Hf3C2N (No. 164); PET-OMat-S (machine-learned potential) (remark: without LO-TO splitting); highest optical phonon frequency at Γ 634 1/cm
LiZrPdIn (No. 129); MACE-MPA-0 (machine-learned potential) (remark: without LO-TO splitting); highest optical phonon frequency at Γ 334 1/cm
LaNiGa5 (No. 123); DFT-PBEsol (remark: without LO-TO splitting); highest optical phonon frequency at Γ 220 1/cm
Ca8Te3SeF8 (C2/m); SevenNet-0 (machine-learned potential) (remark: without LO-TO splitting); highest optical phonon frequency at Γ 306 1/cm